Calculated properties

compound & space group & functional & formation energy per atom [eV atom⁻¹] \\
\hline
trigonal Mo$_{3}$W$_{2}$Ta$_{4}$ & P-3m1 & r²SCAN+SOC & -0.15 \\
SrScGa & P4/nmm & r2SCAN & -0.48 \\